Computed values

## amorphous HfO<sub>2</sub>-MgO-SiO<sub>2</sub> (22 mol% MgO and 15 mol% SiO<sub>2</sub>, balance HfO<sub>2</sub>)
r²SCAN+rVV10 results
remark: a learned potential made the glass
density: 7.396 g/cm3
Young's modulus E: 127 GPa
⟨CN_cation⟩: 5.67
average bond length: 2.039 Å
formation energy per atom: -3.47 eV/atom

## amorphous Te<sub>37</sub>Se<sub>28</sub>Ge<sub>20</sub>Sb<sub>15</sub>
r²SCAN with HSE06's shift results
remark: a learned potential made the glass
index of refraction at 1550 nm: 3.705

## amorphous Te<sub>38</sub>Sb<sub>36</sub>Ge<sub>26</sub>
r²SCAN with HSE06's shift results
remark: a learned potential made the glass; this method failed a lab check: Tauc gap, between like materials
computed band gap energy by the Tauc method: 0.315 eV

## amorphous Al<sub>2</sub>O<sub>3</sub>-TiO<sub>2</sub>-Nb<sub>2</sub>O<sub>5</sub> (40 mol% Al<sub>2</sub>O<sub>3</sub> and 8.1 mol% Nb<sub>2</sub>O<sub>5</sub>, balance TiO<sub>2</sub>)
DFT (r2SCAN) results
remark: a learned potential made the glass
ε<sub>s</sub>: 15.3

## amorphous Y<sub>0.31</sub>Si<sub>0.24</sub>Zr<sub>0.24</sub>Hf<sub>0.21</sub>O<sub>x</sub>N<sub>y</sub> (N/(N+O) = 0.16)
r²SCAN+rVV10 results
remark: a learned potential made the glass
density: 5.675 g/cm3
Young's modulus E: 112 GPa
⟨CN_cation⟩: 5.72
average bond length: 2.118 Å
formation energy per atom: -3.24 eV/atom

## amorphous HfO<sub>2</sub>-Ta<sub>2</sub>O<sub>5</sub>-SiO<sub>2</sub>-Al<sub>2</sub>O<sub>3</sub> (12.9 mol% SiO<sub>2</sub>, 11.8 mol% Ta<sub>2</sub>O<sub>5</sub> and 5.9 mol% Al<sub>2</sub>O<sub>3</sub>, balance HfO<sub>2</sub>)
r²SCAN+rVV10 results
remark: a learned potential made the glass
density: 7.786 g/cm3
Young's modulus E: 127 GPa
⟨CN_cation⟩: 5.77
average bond length: 2.019 Å
formation energy per atom: -3.43 eV/atom

## amorphous Ta63Ti27Nb10 oxide
DFT (r2SCAN) results
remark: a learned potential made the glass
ε<sub>s</sub>: 21.4

## amorphous HfO<sub>2</sub>-GeO<sub>2</sub>-Ta<sub>2</sub>O<sub>5</sub> (40.5 mol% GeO<sub>2</sub> and 15.6 mol% Ta<sub>2</sub>O<sub>5</sub>, balance HfO<sub>2</sub>)
DFT (r2SCAN) results
remark: a learned potential made the glass
ε<sub>s</sub>: 13.2